With r²SCAN, we obtain for Mn2Pt5Ga (Pbam) a single-crystal elastic constant C11 of 320 GPa, a single-crystal elastic constant C12 of 126 GPa, a single-crystal elastic constant C13 of 165 GPa, a single-crystal elastic constant C22 of 322 GPa, a single-crystal elastic constant C23 of 175 GPa and a single-crystal elastic constant C33 of 278 GPa.